RPBE on rescaled r²SCAN geometries predicts that a free-standing wire, 1.2 nm across and running along [2-1-10], of trigonal Al3Pd2 [P-3m1] (30 atoms per repeat, as Al18Pd12, 300 K, current along the wire) (remark: not checked against measurements) has a ballistic conductance at -0.2 eV relative to the Fermi level of 7.84 G₀, a ballistic conductance at -0.1 eV relative to the Fermi level of 6.92 G₀, a ballistic conductance at +0.1 eV relative to the Fermi level of 8.05 G₀ and a ballistic conductance at +0.2 eV relative to the Fermi level of 7.55 G₀.
r²SCAN predicts that a free-standing 0.97 nm diameter [2-1-10] nanowire of Re [P63/mmc] (14 atoms per repeat, 300 K, current along the wire) (remark: not checked against measurements) has a ballistic conductance at -0.2 eV relative to the Fermi level of 12.7 G₀, a ballistic conductance at -0.1 eV relative to the Fermi level of 12.8 G₀, a ballistic conductance at +0.1 eV relative to the Fermi level of 12.6 G₀ and a ballistic conductance at +0.2 eV relative to the Fermi level of 12.6 G₀.
RPBE on rescaled r²SCAN geometries predicts that a free-standing wire, 1.54 nm across and running along [001], of orthorhombic HfSi2 [Cmcm] (42 atoms per repeat, as Hf14Si28, 300 K, current along the wire) (remark: not checked against measurements; partly reconstructed from the ideal cut) has a ballistic conductance Gb of 5.44 G₀, a specific ballistic conductance Gb/A of 0.221 ×10¹⁵ S/m², a (G_bal/A)/(G_bal/A)_bulk of 0.516 and a ratio of electrical conductivity to that of the bulk for a common constant relaxation time of 0.276.
r²SCAN gives a free-standing wire, 0.59 nm across and running along [001], of tetragonal W2N [I41/amd] (18 atoms per repeat, as W12N6, 300 K, current along the wire) (remark: not checked against measurements; magnetic here, unlike the bulk, perhaps spuriously; functionals differ widely on its moments; another spin state competes; gapped, so only thermal carriers conduct and the value is very unsure) a ballistic conductance Gb of 0.111 G₀, a specific ballistic conductance Gb/A of 0.0311 ×10¹⁵ S/m², a (G_bal/A)/(G_bal/A)_bulk of 0.0431 and a ratio of electrical conductivity to that of the bulk for a common constant relaxation time of 0.0189.
RPBE on rescaled r²SCAN geometries gives a free-standing wire, 1.58 nm across and running along [110], of cubic TiN [Fm-3m] (62 atoms per repeat, as Ti31N31, 300 K, current along the wire) (remark: not checked against measurements) a ballistic conductance at -0.2 eV relative to the Fermi level of 8.41 G₀, a ballistic conductance at -0.1 eV relative to the Fermi level of 9.38 G₀, a ballistic conductance at +0.1 eV relative to the Fermi level of 10.3 G₀ and a ballistic conductance at +0.2 eV relative to the Fermi level of 11.8 G₀.
PBEsol + non-self-consistent spin-orbit coupling on rescaled r²SCAN geometries predicts that a free-standing 0.92 nm diameter [110] nanowire of Nb3Al [Pm-3n] (28 atoms per repeat, as Al7Nb21, 300 K, current along the wire) (remark: not checked against measurements; functionals differ widely on its moments; run without spin, though it may be magnetic) has a ballistic conductance at -0.2 eV relative to the Fermi level of 1.85 G₀, a ballistic conductance at -0.1 eV relative to the Fermi level of 1.40 G₀, a ballistic conductance at +0.1 eV relative to the Fermi level of 0.696 G₀ and a ballistic conductance at +0.2 eV relative to the Fermi level of 1.09 G₀.
r²SCAN gives a free-standing 0.87 nm diameter [010] nanowire of PdSi [Pnma] (14 atoms per repeat, as Pd7Si7, 300 K, current along the wire) (remark: not checked against measurements) a ballistic conductance at -0.2 eV relative to the Fermi level of 4.02 G₀, a ballistic conductance at -0.1 eV relative to the Fermi level of 2.58 G₀, a ballistic conductance at +0.1 eV relative to the Fermi level of 4.80 G₀ and a ballistic conductance at +0.2 eV relative to the Fermi level of 4.57 G₀.
r²SCAN predicts that a free-standing 0.86 nm diameter [001] nanowire of IrSi [Pnma] (26 atoms per repeat, as Ir13Si13, 300 K, current along the wire) (remark: not checked against measurements) has a ballistic conductance at -0.2 eV relative to the Fermi level of 2.11 G₀, a ballistic conductance at -0.1 eV relative to the Fermi level of 2.48 G₀, a ballistic conductance at +0.1 eV relative to the Fermi level of 2.31 G₀ and a ballistic conductance at +0.2 eV relative to the Fermi level of 2.81 G₀.
PBEsol on rescaled r²SCAN geometries predicts that a free-standing wire, 0.98 nm across and running along [001], of orthorhombic AlCu3 [Pmmn] (with the a axis shorter than b, 28 atoms per repeat, as Al7Cu21, 300 K, current along the wire) (remark: not checked against measurements) has a ballistic conductance at -0.2 eV relative to the Fermi level of 7.32 G₀, a ballistic conductance at -0.1 eV relative to the Fermi level of 7.79 G₀, a ballistic conductance at +0.1 eV relative to the Fermi level of 6.87 G₀ and a ballistic conductance at +0.2 eV relative to the Fermi level of 6.52 G₀.
PBEsol on rescaled r²SCAN geometries predicts that a free-standing wire, 0.98 nm across and running along [100], of orthorhombic PtSi [Pnma] (28 atoms per repeat, as Pt14Si14, 300 K, current along the wire) (remark: not checked against measurements; partly reconstructed from the ideal cut) has a ballistic conductance at -0.2 eV relative to the Fermi level of 4.08 G₀, a ballistic conductance at -0.1 eV relative to the Fermi level of 3.71 G₀, a ballistic conductance at +0.1 eV relative to the Fermi level of 3.15 G₀ and a ballistic conductance at +0.2 eV relative to the Fermi level of 3.98 G₀.
r²SCAN gives a free-standing wire, 0.92 nm across and running along [10-10], of hexagonal IrAl3 [P63/mmc] (32 atoms per repeat, as Al24Ir8, 300 K, current along the wire) (remark: not checked against measurements; partly reconstructed from the ideal cut) a ballistic conductance at -0.2 eV relative to the Fermi level of 2.08 G₀, a ballistic conductance at -0.1 eV relative to the Fermi level of 2.62 G₀, a ballistic conductance at +0.1 eV relative to the Fermi level of 2.86 G₀ and a ballistic conductance at +0.2 eV relative to the Fermi level of 3.82 G₀.
PBEsol + non-self-consistent spin-orbit coupling on rescaled r²SCAN geometries gives a free-standing wire, 0.79 nm across and running along [110], of tetragonal HfAl3 [I4/mmm] (D022 structure, 16 atoms per repeat, as Al12Hf4, 300 K, current along the wire) (remark: not checked against measurements; gapped, so only thermal carriers conduct and the value is very unsure; run without spin, though it may be magnetic) a ballistic conductance Gb of 1.22 G₀, a specific ballistic conductance Gb/A of 0.193 ×10¹⁵ S/m², a (G_bal/A)/(G_bal/A)_bulk of 0.423 and a ratio of electrical conductivity to that of the bulk for a common constant relaxation time of 0.134.